First-principles data

Ca6AsNSb2 [Fm-3m] was studied in DFT (r2SCAN), where its electron effective mass m* equals 0.27 m_0.
Within PBEsol+D3(BJ), a sheet of Janus SnSSe [P3m1] (1 layer) is found to have an electron effective mass m* of 0.32 m_0.
Within LAK, HgCd4MgSe6 [Cm] is found to have an electron effective mass m* of 0.13 m_0.
GaAlIn2O6 [R3] was studied in DFT (PBE), where its electron effective mass m* equals 0.21 m_0.